| Formula | System | Functional | Remark | Orders of magnitude by which uptake on W(110) is faster than on SiO₂ at 250 °C |
|---|---|---|---|---|
| bare W(110) vs. a-SiO₂ (4.1 OH/nm²) | initial uptake of MoOCl4 after the inhibitor (dimethylamino)trimethylsilane (100 Pa; a layer with a one-molecule gap in each cell wherever it stays), precursor pressure of 10 Pa | transition-state theory on rev-vdW-DF2//r²SCAN+rVV10 (no better than guessing on published processes) | this method missed its lab check on sticking probabilities; first steps on ideal surfaces, not a film's selectivity; one patch of a glass that a learned potential made; the slab has a lower form; this approach missed its lab check on selectivity; uptake on W(110) may be too high | 8.7 |